First-principles data

1. Ga5N3PAs [Imm2]: PET-MAD-S 1.6 (machine-learned potential) G_H 65.59 GPa, polycrystalline Young's modulus (Hill) 168.2 GPa, polycrystalline Poisson's ratio ν (Hill average) 0.282, empirical-model Hv 9.904 GPa, longitudinal acoustic velocity (polycrystalline average) 6.234 km/s, transverse elastic wave velocity in the polycrystal 3.436 km/s